Computed values

r2SCAN with half a core hole predicts that an O atom (neighbours In at 2.08 Å (which has 4 O), In at 2.26 Å (4 O), In at 2.26 Å (6 O); 2.29 Å from the defect) at an O vacancy (charge 0; the missing O was bonded to 4 In; nearest metals In at 1.8 Å, In at 1.9 Å, In at 2.3 Å, In at 2.8 Å and Zn at 3.8 Å) in In-Ga-Zn oxide (amorphous, 3:1:1 metal atomic ratio) (1 eV broadening, energy scale calibrated to ZnO's measured peak) (remark: such values missed their lab check; a learned potential made the glass; the structure isn't a minimum in HSE06; includes a lasting rearrangement of the glass) has a X-ray absorption onset E_onset at the O K edge (0.25 Mb criterion) of 529.60 eV, an O K-edge absorption centroid position in the 528–548 eV window of 537.81 eV, an O K-edge XANES peak energy (peak 1 of 3) of 530.5 eV, an energy of the 2nd of 3 peaks in the O K-edge XANES of 532.6 eV and an O K-edge absorption peak energy (3rd of 3 peaks) of 539.0 eV. r2SCAN with a full core hole gives an O atom (neighbours Ga at 1.85 Å (which has 4 O), Ga at 1.87 Å (4 O), Zn at 2.00 Å (3 O), Zn at 2.43 Å (4 O); 3.48 Å from the defect) at an O vacancy (charge 0; the missing O was bonded to 2 Ga and 1 Zn; nearest metals Ga at 1.4 Å, Zn at 1.8 Å, Ga at 2.1 Å, Ga at 3.3 Å and Zn at 3.3 Å) in amorphous Ga-Zn oxide (Ga:Zn = 1:1) (1 eV broadening, energy scale calibrated to ZnO's measured peak) (remark: such values missed their lab check; a learned potential made the glass) a X-ray absorption onset E_onset at the O K edge (0.25 Mb criterion) of 532.66 eV, an O K-edge absorption centroid position in the 528–548 eV window of 538.79 eV and an O K-edge absorption peak energy (single peak) of 536.1 eV. LAK with a full core hole on r2SCAN geometries predicts that an O atom (neighbours Zn at 1.89 Å (which has 4 O), Zn at 1.94 Å (4 O), In at 2.19 Å (6 O), In at 2.21 Å (5 O)) in reduced-density amorphous InGaZnO4 (ρ = 5.53 g cm⁻³) (defect-free, quenched sample 5, 1 eV broadening, energy scale calibrated to ZnO's measured peak) (remark: such values missed their lab check; a learned potential made the glass) has a X-ray absorption onset E_onset at the O K edge (0.25 Mb criterion) of 531.59 eV, an O K-edge absorption centroid position in the 528–548 eV window of 538.60 eV, an O K-edge XANES peak energy (peak 1 of 3) of 534.8 eV, an energy of the 2nd of 3 peaks in the O K-edge XANES of 537.2 eV and an O K-edge absorption peak energy (3rd of 3 peaks) of 541.2 eV. r2SCAN with a full core hole gives the O atom (of those within 4 Å) whose 1s level changes most at an O vacancy (charge 0) in In-Ga-Zn oxide (amorphous, 4:1:1 metal atomic ratio) (remark: such values missed their lab check; a learned potential made the glass; some sites may ionize in a larger cell; some sites aren't minima in HSE06; some sites include a lasting rearrangement of the glass) a ⟨E_onset⟩ of the O K edge (mean of 3 sites coordinated to 3 In, σ_abs = 0.25 Mb, broadening 1 eV, aligned to exp. ZnO peak) of 530.99 eV, a site-averaged oxygen K-edge X-ray absorption onset for the 3 atoms bound to 3 indium and 1 zinc (taken at 0.25 Mb after 1 eV broadening and calibration to the experimental peak of ZnO) of 531.08 eV, a ⟨E_onset⟩ of the O K edge (mean of 6 sites coordinated to 4 In, σ_abs = 0.25 Mb, broadening 1 eV, aligned to exp. ZnO peak) of 531.29 eV, a centroid of the O K-edge X-ray absorption spectrum between 528 and 548 eV, broadened by 1 eV, aligned to the experimental peak of ZnO and averaged over 25 sites of 538.34 eV, a lowest O K-edge XAS centroid among 25 sites (528–548 eV window, 1 eV broadening, aligned to the experimental peak of ZnO) of 537.50 eV and an O K-edge absorption centroid (528–548 eV, 1 eV broadening, calibrated to the measured ZnO peak, maximum over 25 sites) of 538.81 eV. r2SCAN with a full core hole predicts that an O atom (neighbours Ga at 1.78 Å (which has 4 O), In at 1.97 Å (4 O); 2.92 Å from the defect) at an O vacancy (charge 0; the missing O was bonded to 2 In and 1 Ga; nearest metals In at 1.8 Å, Ga at 1.8 Å, In at 2.5 Å, Ga at 3.6 Å and Ga at 3.6 Å) in In-Ga-O in the amorphous phase (In:Ga at. ratio 1:2) (1 eV broadening, energy scale calibrated to ZnO's measured peak) (remark: such values missed their lab check; a learned potential made the glass) has a X-ray absorption onset E_onset at the O K edge (0.25 Mb criterion) of 530.20 eV, an O K-edge absorption centroid position in the 528–548 eV window of 538.33 eV, an O K-edge XANES peak energy (peak 1 of 4) of 530.8 eV, an energy of the 2nd of 4 peaks in the O K-edge XANES of 534.4 eV, an O K-edge absorption peak energy (3rd of 4 peaks) of 538.2 eV and an O K-edge XAS peak position (4th of 4 peaks) of 541.0 eV. LAK with a full core hole on r2SCAN geometries predicts that an O atom (of a hydroxyl; neighbours Ga at 1.86 Å (which has 4 O), Ga at 1.96 Å (5 O); H at 0.982 Å; 0.98 Å from the defect) at interstitial H (charge +1; as a hydroxyl; nearest metals Ga at 2.3 Å, Ga at 2.4 Å, Ga at 2.5 Å, Ga at 2.8 Å and Ga at 3.4 Å) in In-Ga-O in the amorphous phase (In:Ga at. ratio 1:5) (1 eV broadening, energy scale calibrated to ZnO's measured peak) (remark: such values missed their lab check; a learned potential made the glass; includes a lasting rearrangement of the glass) has a X-ray absorption onset E_onset at the O K edge (0.25 Mb criterion) of 534.23 eV, an O K-edge absorption centroid position in the 528–548 eV window of 539.85 eV and an O K-edge absorption peak energy (single peak) of 537.6 eV. r2SCAN with half a core hole gives an O atom (neighbours In at 2.11 Å (which has 5 O), In at 2.12 Å (6 O), In at 2.13 Å (4 O); 2.41 Å from the defect) at an O vacancy (charge +2; the missing O was bonded to 4 In; nearest metals In at 2.4 Å, In at 2.4 Å, In at 2.6 Å, In at 2.7 Å and In at 3.6 Å) in amorphous In-Zn oxide (In:Zn = 5:1) (1 eV broadening, energy scale calibrated to ZnO's measured peak) (remark: such values missed their lab check; a learned potential made the glass) a X-ray absorption onset E_onset at the O K edge (0.25 Mb criterion) of 530.94 eV, an O K-edge absorption centroid position in the 528–548 eV window of 538.24 eV, an O K-edge XANES peak energy (peak 1 of 4) of 533.5 eV, an energy of the 2nd of 4 peaks in the O K-edge XANES of 536.6 eV, an O K-edge absorption peak energy (3rd of 4 peaks) of 540.6 eV and an O K-edge XAS peak position (4th of 4 peaks) of 546.1 eV. r2SCAN with half a core hole predicts that an O atom (neighbours Zn at 1.86 Å (which has 4 O), In at 2.07 Å (5 O), In at 2.09 Å (5 O); 1.98 Å from the defect) at an O vacancy (charge +2; the missing O was bonded to 2 In, 1 Ga and 1 Zn; nearest metals In at 2.5 Å, Zn at 2.5 Å, In at 2.6 Å, Ga at 3.1 Å and Ga at 3.1 Å) in In-Ga-Zn oxide (amorphous, 3:2:1 metal atomic ratio) (1 eV broadening, energy scale calibrated to ZnO's measured peak) (remark: such values missed their lab check; a learned potential made the glass) has a X-ray absorption onset E_onset at the O K edge (0.25 Mb criterion) of 531.77 eV, an O K-edge absorption centroid position in the 528–548 eV window of 538.49 eV, an O K-edge XANES peak energy (peak 1 of 3) of 534.0 eV, an energy of the 2nd of 3 peaks in the O K-edge XANES of 536.8 eV and an O K-edge absorption peak energy (3rd of 3 peaks) of 542.7 eV. LAK with a full core hole on r2SCAN geometries predicts that an O atom (neighbours Zn at 1.91 Å (which has 4 O), In at 2.06 Å (5 O), In at 2.16 Å (6 O)) in In-Ga-Zn oxide (amorphous, 5:1:6 metal atomic ratio) (defect-free, quenched sample 7, 1 eV broadening, energy scale calibrated to ZnO's measured peak) (remark: such values missed their lab check; a learned potential made the glass) has a X-ray absorption onset E_onset at the O K edge (0.25 Mb criterion) of 531.50 eV, an O K-edge absorption centroid position in the 528–548 eV window of 538.03 eV, an O K-edge XANES peak energy (peak 1 of 2) of 533.9 eV and an energy of the 2nd of 2 peaks in the O K-edge XANES of 537.3 eV. LAK with a full core hole on r2SCAN geometries predicts that an O atom (neighbours Ga at 1.83 Å (which has 4 O), Ga at 1.93 Å (5 O), In at 2.30 Å (5 O), In at 2.58 Å (7 O)) in In-Ga-Zn oxide (amorphous, 2:1:2 metal atomic ratio) (defect-free, quenched sample 5, 1 eV broadening, energy scale calibrated to ZnO's measured peak) (remark: such values missed their lab check; a learned potential made the glass) has a X-ray absorption onset E_onset at the O K edge (0.25 Mb criterion) of 532.30 eV, an O K-edge absorption centroid position in the 528–548 eV window of 538.66 eV, an O K-edge XANES peak energy (peak 1 of 3) of 534.2 eV, an energy of the 2nd of 3 peaks in the O K-edge XANES of 538.1 eV and an O K-edge absorption peak energy (3rd of 3 peaks) of 542.0 eV. r2SCAN with a full core hole predicts that an O atom (of a hydroxyl; neighbours In at 2.32 Å (which has 6 O), In at 2.34 Å (5 O), In at 2.35 Å (6 O); H at 0.989 Å; 0.99 Å from the defect) at interstitial H (charge +1; as a hydroxyl; nearest metals In at 2.7 Å, Zn at 2.9 Å, In at 3.0 Å, Zn at 3.0 Å and In at 3.0 Å) in In-Ga-Zn oxide (amorphous, 2:2:1 metal atomic ratio) (1 eV broadening, energy scale calibrated to ZnO's measured peak) (remark: such values missed their lab check; a learned potential made the glass; includes a lasting rearrangement of the glass) has a X-ray absorption onset E_onset at the O K edge (0.25 Mb criterion) of 532.65 eV, an O K-edge absorption centroid position in the 528–548 eV window of 539.38 eV, an O K-edge XANES peak energy (peak 1 of 3) of 533.7 eV, an energy of the 2nd of 3 peaks in the O K-edge XANES of 537.7 eV and an O K-edge absorption peak energy (3rd of 3 peaks) of 546.0 eV. LAK with a full core hole on r2SCAN geometries gives an O atom (neighbours Zn at 1.97 Å (which has 4 O), Zn at 2.05 Å (6 O), In at 2.08 Å (6 O), In at 2.09 Å (5 O)) in amorphous In-Ga-Zn oxide (In:Ga:Zn = 2:3:1) (defect-free, quenched sample 1, 1 eV broadening, energy scale calibrated to ZnO's measured peak) (remark: such values missed their lab check; a learned potential made the glass) a X-ray absorption onset E_onset at the O K edge (0.25 Mb criterion) of 531.99 eV, an O K-edge absorption centroid position in the 528–548 eV window of 538.67 eV, an O K-edge XANES peak energy (peak 1 of 3) of 536.3 eV, an energy of the 2nd of 3 peaks in the O K-edge XANES of 538.9 eV and an O K-edge absorption peak energy (3rd of 3 peaks) of 546.4 eV.